Calculated properties

- PbGeO3 (space group R-3): HSE06 hybrid DFT calculated smallest direct band-gap energy Eg,dir 4.31 eV